## C49-TiSi2 on InAs(001)
r2SCAN meta-GGA results
areal energy density of the interface: 0.372 J/m^2

## LiF(100) grown on SrTiN2(001)
r²SCAN+rVV10 results
interfacial work of separation: 0.613 J/m^2
minimum interfacial distance: 2.10 angstrom
interface dipole barrier: 0.390 eV

## ZnAl2O4(110) on top of Ba2CaWO6(112)
r²SCAN+rVV10 with HSE06 band edges results
valence band offset (ZnAl2O4 relative to Ba2CaWO6): -0.391 eV
conduction band offset (ZnAl2O4 relative to Ba2CaWO6): 1.40 eV

## RbF(100) grown on bixbyite-type Pr2O3(100)
r²SCAN+rVV10 results
interfacial work of separation: 1.02 J/m^2
minimum interfacial distance: 2.39 angstrom
interface dipole barrier: 0.633 eV

## P63/mmc K3Bi(10-10) on I-42m Cu2HgSiTe4(103)
r²SCAN+rVV10 with HSE06 band edges results
valence band offset (K3Bi relative to Cu2HgSiTe4): 0.780 eV
conduction band offset (K3Bi relative to Cu2HgSiTe4): 0.256 eV

## P4/mmm TiAl(101) on P63mc GaN(11-20)
r²SCAN+rVV10 results
remark: this method failed a lab check: work of separation
interfacial work of separation: 2.71 J/m^2

## MgI2(0001) on top of PbSb2O6(10-11)
r²SCAN+rVV10 with HSE06 band edges results
valence band offset (MgI2 relative to PbSb2O6): 0.349 eV
conduction band offset (MgI2 relative to PbSb2O6): 1.27 eV

## orthorhombic W5O12 (tungsten oxide) (space group #39)
r2SCAN meta-GGA results
bulk modulus B: 148 GPa